First-principles data

DFT (r2SCAN) gives Sc2Mg [Cmcm, no. 63] an interband contribution to ε_2 at 3 eV of 8.4 and an interband contribution to ε_2 at 5 eV of 4.8.

DFT (r2SCAN) predicts that HfCrCo [Imma, no. 74] has an interband contribution to ε_2 at 0.5 eV of 52, an interband contribution to ε_2 at 0.75 eV of 52, an interband contribution to ε_2 at 1 eV of 39, an interband contribution to ε_2 at 1.25 eV of 36, an interband contribution to ε_2 at 1.5 eV of 31 and an interband contribution to ε_2 at 2 eV of 26.

DFT (r2SCAN) gives CaHf2Pd3 [P4/mmm, no. 123] an interband contribution to ε_2 at 3 eV of 6.2 and an interband contribution to ε_2 at 5 eV of 10.

DFT (r2SCAN) gives Pd8Zn [I4/mmm, no. 139] an interband contribution to ε_2 at 0.5 eV of 79, an interband contribution to ε_2 at 0.75 eV of 55, an interband contribution to ε_2 at 1 eV of 43, an interband contribution to ε_2 at 1.25 eV of 35, an interband contribution to ε_2 at 1.5 eV of 26 and an interband contribution to ε_2 at 2 eV of 18.

r2SCAN+rVV10 predicts that MnTaS4 [C2/m, no. 12] has an interband contribution to ε_2 at 0.5 eV of 17, an interband contribution to ε_2 at 0.75 eV of 10, an interband contribution to ε_2 at 1 eV of 7.5, an interband contribution to ε_2 at 1.25 eV of 4.1, an interband contribution to ε_2 at 1.5 eV of 6.6 and an interband contribution to ε_2 at 2 eV of 9.5.

DFT (r2SCAN) gives Ca2RuIrGe2 [Ibam] an interband contribution to ε_2 at 0.5 eV of 4.4, an interband contribution to ε_2 at 0.75 eV of 1.9, an interband contribution to ε_2 at 1 eV of 9.9, an interband contribution to ε_2 at 1.25 eV of 29, an interband contribution to ε_2 at 1.5 eV of 23 and an interband contribution to ε_2 at 2 eV of 17.

DFT (r2SCAN) predicts that Ti2MnFe [P4/mmm, no. 123] has an interband contribution to ε_2 at 3 eV of 19 and an interband contribution to ε_2 at 5 eV of 9.5.

DFT (r2SCAN) predicts that Sr2Zn5Ga3 [P-4m2, no. 115] has an interband contribution to ε_2 at 0.5 eV of 72, an interband contribution to ε_2 at 0.75 eV of 42, an interband contribution to ε_2 at 1 eV of 28, an interband contribution to ε_2 at 1.25 eV of 17, an interband contribution to ε_2 at 1.5 eV of 14 and an interband contribution to ε_2 at 2 eV of 24.